Computed values

When ScSbS₃ [P2₁/m] is calculated with EV93, the computed min. direct gap is 1.164 eV.